Computed values

Calculations on the Cl<sub>C</sub> defect in diamond (C) (overall spin moment 3 μB when the defect charge is 0, 2 μB when it is -1) with HSE06 hybrid DFT (remark: the spin is unsure) yield a ΔQ in the one-dimensional configuration coordinate diagram (0/-1) of 1.08 amu^½ Å and a largest single-atom relaxation between charge states 0 and -1 of 0.13 Å. Calculations on a Zn atom (neighbours O at 1.98, 1.98 and 2.05 Å; H at 1.74 Å; nearest metal Zn at 2.89 Å; 1.74 Å from the defect) at an O vacancy holding one H (charge -1; as H on metal; the missing O was bonded to 1 In and 3 Zn; nearest metals Zn at 1.9 Å, Zn at 2.0 Å, Zn at 2.1 Å, In at 2.6 Å and Zn at 3.1 Å) in In-Zn-O in the amorphous phase (In:Zn at. ratio 1:5) with r2SCAN ΔSCF (remark: not checked against measurements; a learned potential made the glass; metals trap two of the electrons, and in HSE06 such forms are almost never as stable as charge +1; without the cell's charged background, about 0.2 eV higher per unit of positive charge) yield a Zn 2p core-level shift (CLS) from the mean Zn binding energy in the pristine film of 0.36 eV. Calculations on Al(CH<sub>3</sub>)<sub>2</sub>Cl* → Al(CH<sub>3</sub>)Cl* + CH<sub>3</sub>* on the (110) face of RhAl, Al/Rh-terminated, with 3.0 CH<sub>2</sub>CHCH<sub>2</sub> nm⁻² preadsorbed (surface cell area 1.01 nm²) with harmonic transition-state theory on rev-vdW-DF2 (remark: this method missed its lab check on clean surfaces' barriers; the barrier may be too high, as the path starts above the reactants' lowest state; may be too fast, as any rise to the separated fragments isn't counted) yield a 200 °C forward rate constant, log10(k/s⁻¹) of 2.1, a 300 °C forward rate constant, log10(k/s⁻¹) of 3.8, a 400 °C forward rate constant, log10(k/s⁻¹) of 5.0 and a decadic logarithm of the reactive sticking coefficient at 300 °C in the absence of blocking by the layer of -2.3. Calculations on a free-standing (101) film of 8 cation layers cut from polar orthorhombic (Pca21) HfO2 (polar axis c, at +1.5% biaxial strain, with 1 × (OH⁻ added on the positive face and H⁺ added on the negative face) per 37 Å² cell) with one-shot HSE06 on r2SCAN+rVV10 orbitals and geometries (remark: not checked against measurements; the bare film is only metastable; sensitive to the arrangement of H) yield a ΔIP vs. bare film (bulk VBM reference, mean of both surfaces) of 0.21 eV.